Calculated properties

- ZrSnSe<sub>4</sub> in P2/m, no. 10, (100)-plane biaxial strain: +1.5%: DFT-LDA strain energy per atom 3.351 meV/atom, mean in-plane stress σ<sub>∥</sub> (positive = tensile) 1.459 GPa
- FeB-type TiSi in Pnma, no. 62, (001)-plane biaxial strain: -2.25%: PET-OMat-S (machine-learned potential) strain energy per atom 15.28 meV/atom, mean in-plane stress σ<sub>∥</sub> (positive = tensile) -7.505 GPa
- gray selenium (Se), uniaxial [11-20] strain of +1.6%: PBE+D4 strain energy per atom 0.373 meV/atom, uniaxial stress (tension positive) 0.333 GPa
- Co<sub>9</sub>PtNi<sub>2</sub> in P4/mmm, no. 123, (001)-plane biaxial strain: +3%: GGA-PBEsol (remark: doubtful) strain energy per atom 15.11 meV/atom
- In<sub>3</sub>GaSe<sub>4</sub> in P3m1, no. 156, (0001) biaxial strain, ε<sub>∥</sub> = +1%, ε<sub>⊥</sub> = 0: rev-vdW-DF2 strain energy per atom 1.392 meV/atom, mean in-plane stress σ<sub>∥</sub> (positive = tensile) 0.800 GPa
- monoclinic LiYO2 in P21/c, -2.4% biaxial strain in the (001) plane: PET-OMat-S (machine-learned potential) strain energy per atom 7.424 meV/atom, mean in-plane stress σ<sub>∥</sub> (positive = tensile) -3.658 GPa
- Sn<sub>3</sub>GeSi<sub>2</sub>N<sub>8</sub> in Pm, no. 6, (010)-plane biaxial strain: -0.8%: PBE+D3(BJ) strain energy per atom 1.543 meV/atom, mean in-plane stress σ<sub>∥</sub> (positive = tensile) -2.322 GPa
- half-Heusler TiPtSn in F-43m, no. 216, (001)-plane biaxial strain: -3%: GGA-PBE strain energy per atom 22.79 meV/atom, mean in-plane stress σ<sub>∥</sub> (positive = tensile) -5.862 GPa
- cubic AlP, uniaxial [110] strain of +0.8%: GGA-PBEsol strain energy per atom 0.489 meV/atom, uniaxial stress (tension positive) 0.966 GPa
- Ge<sub>3</sub>As<sub>4</sub> in I-43d, no. 220, (001)-plane biaxial strain: -1.6%: r²SCAN strain energy per atom 1.786 meV/atom, mean in-plane stress σ<sub>∥</sub> (positive = tensile) -0.840 GPa
- NaBiZr2O6 in R3, -2% biaxial strain in the (10-10) plane: GGA-PBEsol strain energy per atom 6.869 meV/atom, mean in-plane stress σ<sub>∥</sub> (positive = tensile) -4.128 GPa
- MgGeN<sub>2</sub> in P3m1, no. 156, uniaxial [0001] strain of -0.8%: PW91 strain energy per atom 0.608 meV/atom, uniaxial stress (tension positive) -1.941 GPa